According to HISS + one-dimensional multiphonon theory with HSE06 coupling, a Bi(Zn) center in wurtzite ZnO (space group No. 186) (total magnetic moment 0 μB for q = +3 and 1 μB for q = +2) (remark: one vibration describes it poorly; other routes probably dominate; the repulsion is overstated; such values missed their lab check badly, and real capture can be far faster) has a σp (direct multiphonon, 300 K, q = +2) of 1.1e-24 cm². At the r²SCAN + one-dimensional multiphonon theory with HSE06 coupling level, the Al(Si)–Fᵢ center in low quartz (SiO₂) (total magnetic moment 1 μB for q = -1 and 0 μB for q = -2) (remark: it has rearranged away from the named sites; the pair isn't bound at some charges; the repulsion is overstated; such values missed their lab check badly, and real capture can be far faster) shows a direct multiphonon-emission cross section for conduction-band electron capture at room temperature, q = -1 of 1.5e-24 cm². According to HISS + one-dimensional multiphonon theory with HSE06 coupling, a C(O) center in A-type La₂O₃ (net magnetization 0 μB (q = +4), 1 μB (q = +3), metastable geometry for q = +4) (remark: one charge is never the lowest (negative U); from an extrapolated curve; other routes probably dominate; such values missed their lab check badly, and real capture can be far faster) has a direct multiphonon-emission cross section for conduction-band electron capture at room temperature, q = +4 of 6.9e-19 cm². According to HISS + one-dimensional multiphonon theory with HSE06 coupling, the Y(Al)–Vac(O) center in sapphire (Al₂O₃) (total magnetic moment 1 μB for q = -1 and 0 μB for q = -2) (remark: the spin is unsure; a lower electronic state was found; such values missed their lab check badly, and real capture can be far faster) has a direct multiphonon-emission cross section for conduction-band electron capture at room temperature, q = -1 of 8.6e-19 cm². At the r²SCAN + one-dimensional multiphonon theory with HSE06 coupling level, the C(O)–Sn(Hf) center in monoclinic HfO₂ (space group No. 14) (4-coordinate O site, mean O–Hf bond length 2.20 Å, spin-only moments 2 μB (charge 0) and 1 μB (charge -1), charge 0 in a higher-lying local minimum) (remark: one charge is never the lowest (negative U); the host also self-traps holes; from an extrapolated curve; other routes probably dominate; such values missed their lab check badly, and real capture can be far faster) shows a σp (direct multiphonon, 300 K, q = -1) of 6.4e-20 cm². According to HSE06 + one-dimensional multiphonon theory, a P(Al) center in wurtzite AlN (space group No. 186) (net magnetization 1 μB (q = +1), 0 μB (q = 0), metastable geometry for q = +1) (remark: one charge is never the lowest (negative U); depends on where the coupling is taken; such values missed their lab check badly, and real capture can be far faster) has a σp (direct multiphonon, 300 K, q = 0) of 3.7e-20 cm², a σp (direct multiphonon, 150 K, q = 0) of 2.7e-20 cm², a σp (direct multiphonon, 450 K, q = 0) of 8.7e-20 cm², a hole capture coefficient Cp at room temperature by direct multiphonon capture, initial charge state 0 of 3.4e-13 cm³/s and an apparent activation energy Eσ for hole capture at charge 0, from the cross-section near 300 K of 0.04 eV. According to r²SCAN + one-dimensional multiphonon theory with HSE06 coupling, a Ni(Hf) center in zircon-type HfSiO₄ (total magnetic moment 2 μB for q = -2 and 1 μB for q = -3) (remark: the carrier changes its orbital on the way; a real capture probably passes through an excited state; from an extrapolated curve; the repulsion is overstated; such values missed their lab check badly, and real capture can be far faster) has a direct multiphonon-emission cross section for conduction-band electron capture at room temperature, q = -2 of 2e-24 cm². At the HSE06 + one-dimensional multiphonon theory level, Ga on P's site in zinc-blende GaP (space group F-43m) (net spin 1 μB at charge -1 and 0 μB at charge -2) (remark: other routes probably dominate; such values missed their lab check badly, and real capture can be far faster) shows a direct multiphonon-emission cross section for conduction-band electron capture at room temperature, q = -1 of 5.1e-23 cm², a direct multiphonon-emission cross section for conduction-band electron capture at 450 K, q = -1 of 2.2e-21 cm², a nonradiative electron capture coefficient at room temperature, direct multiphonon emission, for a center initially in charge state -1 of 9.7e-16 cm³/s and an activation energy of the electron capture cross-section near 300 K, charge state -1 of 0.25 eV. At the HSE06 + one-dimensional multiphonon theory level, an Ag(Si) center in 3C-SiC (total magnetic moment 2 μB for q = +1 and 3 μB for q = 0) (remark: such values missed their lab check badly, and real capture can be far faster) shows a σp (direct multiphonon, 300 K, q = 0) of 1.2e-15 cm², a σp (direct multiphonon, 150 K, q = 0) of 1.5e-15 cm², a σp (direct multiphonon, 450 K, q = 0) of 1.1e-15 cm², a hole capture coefficient Cp at room temperature by direct multiphonon capture, initial charge state 0 of 1.1e-08 cm³/s and an apparent activation energy Eσ for hole capture at charge 0, from the cross-section near 300 K of -0.01 eV. According to HSE06 + one-dimensional multiphonon theory, the N(O)–Vac(Zn) center in ZnGaInO₄ (space group No. 10) (cation-ordered model, O sublattice site surrounded by 2 Ga + 2 Zn at 1.99 Å on average, spin moment 1 μB at charge +2 and 2 μB at charge +1, higher-energy local minimum at charge +2) (remark: the same atoms are lower as another defect; the carrier changes its orbital on the way; other routes probably dominate; such values missed their lab check badly, and real capture can be far faster) has a direct multiphonon-emission cross section for conduction-band electron capture at room temperature, q = +2 of 1e-15 cm², a direct multiphonon-emission cross section for conduction-band electron capture at 150 K, q = +2 of 2.5e-15 cm², a direct multiphonon-emission cross section for conduction-band electron capture at 450 K, q = +2 of 5.7e-16 cm², a nonradiative electron capture coefficient at room temperature, direct multiphonon emission, for a center initially in charge state +2 of 2.3e-08 cm³/s and an activation energy of the electron capture cross-section near 300 K, charge state +2 of -0.04 eV. According to r²SCAN + one-dimensional multiphonon theory with HSE06 coupling, a vacancy of Zn in ZnTe (space group F-43m) (net spin 0 μB at charge 0 and 1 μB at charge -1) (remark: the spin is unsure; one vibration describes it poorly; one charge would lose its carrier to a band; other routes probably dominate; such values missed their lab check badly, and real capture can be far faster) has a direct multiphonon-emission cross section for conduction-band electron capture at room temperature, q = 0 of 1e-18 cm². According to DD-r²SCAN + one-dimensional multiphonon theory with HSE06 coupling, a Mo(Ti) center in rutile (TiO₂) (net magnetization 2 μB (q = 0), 3 μB (q = -1), metastable geometry for q = 0) (remark: the carrier changes its orbital on the way; depends on the cell's size; from an extrapolated curve; other routes probably dominate; such values missed their lab check badly, and real capture can be far faster) has a direct multiphonon-emission cross section for conduction-band electron capture at room temperature, q = 0 of 1.3e-17 cm². At the HSE06 + one-dimensional multiphonon theory level, the Be(Ga)–Vac(O) center in monoclinic Ga₂O₃ (Ga site with 6 O neighbours at a mean 2.00 Å and O site with 3 Ga neighbours at a mean 1.87 Å, magnetic moment 1 μ_B at q = 0 and 0 μ_B at q = -1, metastable configuration at q = 0) (remark: one charge is never the lowest (negative U); such values missed their lab check badly, and real capture can be far faster) shows a direct multiphonon-emission cross section for conduction-band electron capture at room temperature, q = 0 of 5.5e-14 cm², a direct multiphonon-emission cross section for conduction-band electron capture at 150 K, q = 0 of 5.6e-14 cm², a direct multiphonon-emission cross section for conduction-band electron capture at 450 K, q = 0 of 5.4e-14 cm², a nonradiative electron capture coefficient at room temperature, direct multiphonon emission, for a center initially in charge state 0 of 1.2e-06 cm³/s and an activation energy of the electron capture cross-section near 300 K, charge state 0 of 0.00 eV. At the HISS + one-dimensional multiphonon theory with HSE06 coupling level, Al on As's site in zinc-blende AlAs (space group F-43m) (net spin 2 μB at charge 0 and 1 μB at charge -1) (remark: from an extrapolated curve; other routes probably dominate; such values missed their lab check badly, and real capture can be far faster) shows a direct multiphonon-emission cross section for conduction-band electron capture at room temperature, q = 0 of 1.5e-20 cm². At the HSE06 + one-dimensional multiphonon theory level, the C(Si)–Ti(Si) center in β-Si₃N₄ (space group No. 176) (net magnetization 0 μB (q = 0), 1 μB (q = -1), metastable geometry for q = 0) (remark: from an extrapolated curve; other routes probably dominate; depends on where the coupling is taken; such values missed their lab check badly, and real capture can be far faster) shows a direct multiphonon-emission cross section for conduction-band electron capture at room temperature, q = 0 of 2.8e-22 cm², a direct multiphonon-emission cross section for conduction-band electron capture at 150 K, q = 0 of 2.4e-22 cm², a direct multiphonon-emission cross section for conduction-band electron capture at 450 K, q = 0 of 6.3e-22 cm², a nonradiative electron capture coefficient at room temperature, direct multiphonon emission, for a center initially in charge state 0 of 3.9e-15 cm³/s and an activation energy of the electron capture cross-section near 300 K, charge state 0 of 0.03 eV. According to HISS + one-dimensional multiphonon theory with HSE06 coupling, a Vac(O) center in rutile GeO₂ (space group No. 136) (total magnetic moment 0 μB for q = +2 and 1 μB for q = +1) (remark: one charge is never the lowest (negative U); from an extrapolated curve; near or past the s-wave limit, so it only shows fast capture; such values missed their lab check badly, and real capture can be far faster) has a direct multiphonon-emission cross section for conduction-band electron capture at room temperature, q = +2 of 7.1e-12 cm².